DFT results

| Crystal | Space group | Case | Method | V/N [A^3/atom] |
|---|---|---|---|---|
| Li8WO6 | R-3 | +1.5% biaxial strain in the (0001) plane | PBEsol | 8.7 |
| tetragonal AuBiO2 | P4mm, #99 | - | PBE | 16.5 |